DFT results

| crystal | system | functional | remark | result |
|---|---|---|---|---|
| a Si dangling bond (backed by three O) with added S near the interface of SiO2 on Si0.75Ge0.25(001) strained to Si | 3.6 Å into the amorphous SiO2 from interface 2 | DFT (r2SCAN) | one site in one model; the site was built around H, so may be tight; a lower structure may be missing; not checked against measurements | binding energy (positive if bound) relative to a free S atom (charge 0 before and after) 3.99 eV; binding energy (positive if bound) relative to a free S atom (Fermi level at the VBM of Si0.75Ge0.25) 4.17 eV; binding energy (positive if bound) relative to a free S atom (Fermi level at mid-gap of Si0.75Ge0.25) 4.46 eV; binding energy (positive if bound) relative to a free S atom (Fermi level at the CBM of Si0.75Ge0.25) 4.74 eV |
| near-interfacial V_O defect with one S atom added, a-Al2O3 on a-InGaZnO4 | in the amorphous InGaZnO4, 0.7 Å away from interface 2 | HISS | one site in one model; a lower structure may be missing; the passivant doesn't stay bonded at the defect; includes a wider rearrangement of the stack; an unsure charge correction; its depth differs with its charge; not checked against measurements | binding energy (positive if bound) relative to a free S atom (Fermi level at the VBM of amorphous InGaZnO4) 14.89 eV; binding energy (positive if bound) relative to a free S atom (Fermi level at mid-gap of amorphous InGaZnO4) 7.78 eV |